OFR2 gives Sb1 Si1 Te3 (Cm) an electronic density of states near the Fermi level (within about 0.4 eV) of 0.424 states/eV per atom.

WC predicts that Hf1 In2 Pd12 Zr1 (I4/mmm) has an electronic density of states near the Fermi level (within about 0.4 eV) of 0.464 states/eV per atom.

HSE06 predicts that RhMnNi2Se8 (C2/m) (at 2 GPa) (remark: not the ground state) has an electronic density of states near the Fermi level (within about 0.4 eV) of 0.251 states/eV per atom, a spin polarization P close to the Fermi level of 37.13 % and a highest spin moment of any atom of 3.642 μ_B.

r²SCAN predicts that Pt3Ni2CuAl6 (Cmmm) (-1.5% biaxial strain in the (001) plane) has an electronic density of states near the Fermi level (within about 0.4 eV) of 0.348 states/eV per atom, an elastic strain energy of 1.358 meV atom⁻¹ and a mean in-plane stress σ_∥ (positive = tensile) of -0.727 GPa.

PBEsol predicts that FeRh2S4 (P-1) (-1% uniaxial strain along [001]) has an electronic density of states near the Fermi level (within about 0.4 eV) of 0.558 states/eV per atom, a highest spin moment of any atom of 0.988 μ_B, an elastic strain energy of 0.629 meV atom⁻¹ and a tension-positive uniaxial stress of -1.154 GPa.

LDA gives Hf1 Mo1 Se1 Te3 (P6̄m2) an electronic density of states near the Fermi level (within about 0.4 eV) of 0.380 states/eV per atom.

HSE06 predicts that MgZr2Pt4Zn (R3m) (R3m order with 50% unlike pairs) has an electronic density of states near the Fermi level (within about 0.4 eV) of 0.425 states/eV per atom.

HSE06+D3(BJ) predicts that HfVPt2Se8 (P2/m) (no spin) has an electronic density of states near the Fermi level (within about 0.4 eV) of 0.200 states/eV per atom.

PBEsol gives Ba6 Cu5 O15 (R32) an electronic density of states near the Fermi level (within about 0.4 eV) of 0.548 states/eV per atom, a spin polarization P close to the Fermi level of 52.01 % and a highest spin moment of any atom of 0.734 μ_B.

r²SCAN predicts that Co2 Ni8 Rh1 (C2/m) (-0.8% biaxial strain in the (010) plane) has an electronic density of states near the Fermi level (within about 0.4 eV) of 1.018 states/eV per atom, a spin polarization P close to the Fermi level of -70.66 % and a highest spin moment of any atom of 1.946 μ_B.

r²SCAN predicts that O2 P1 Sc3 (C2/c) has an electronic density of states near the Fermi level (within about 0.4 eV) of 0.391 states/eV per atom.

HSE12 gives Ti2Si2MoC5 (P3m1) (P3m1 order with 12% unlike pairs) an electronic density of states near the Fermi level (within about 0.4 eV) of 0.168 states/eV per atom.